First-principles data

Formula, Symmetry, Case, Theory, Remark, Result
YNaSSe, Cmmm, -, r2SCAN+D3(BJ), -, formation energy -2.02 eV/atom
BaMgCu, "P4/nmm, #129", using the BaMgAu cell parameters, WC, doubtful: it relaxed to a cell whose proportions differ from the given one's by over 8%, density of states within about 0.2 eV of the Fermi energy 0.793 states/eV per atom
Ag2HgZrSTe3, "Cm, #8", -, r²SCAN, -, mean distance between the zirconium site and the 4 closest atoms 2.688 Å
ordered KMgP0.5Sb0.5, "P4mm, #99", -, PET-OMat-S (machine-learned potential), -, elastic modulus C44 12.89 GPa; Poisson's ratio (Hill) 0.219; longitudinal acoustic velocity (polycrystalline average) 4.176 km s⁻¹; polycrystalline transverse sound velocity 2.505 km s⁻¹; elastic-constant Debye temperature TD 268.6 K